According to r²SCAN+rVV10, a 4-atom Pd cluster on monolayer 1T-HfS2 (lowest form found, unreacted with the surface) (remark: this method missed its lab check; rests on an intact structure that is metastable against reacting with the surface) has a fragmentation energy, N → 2 + 2 atoms, both fragments adsorbed of 0.09 eV.
According to PBEsol, Ti4/Rh(111) (lowest form found, unreacted with the surface) (remark: the same calculation in r2SCAN+rVV10 missed its lab check; rests on an intact structure that is metastable against reacting with the surface) has a fragmentation energy, N → 2 + 2 atoms, both fragments adsorbed of -0.59 eV.